Computed values

At the r2SCAN level, ZnTe (space group F-43m) doped with In to 1.1×10²¹ cm⁻³ (6.25% substitution of Zn) (non-SOC calculation, ordered array of charge-neutral dopants, undoped r2SCAN+rVV10 cell parameters) (remark: not checked against measurements; its carriers are neither clearly free nor bound) shows a M_tot per dopant of 0.89 Bohr magnetons, a local spin moment m_In of 0.24 Bohr magnetons and a spin moment on the atoms adjacent to In of 0.38 Bohr magnetons.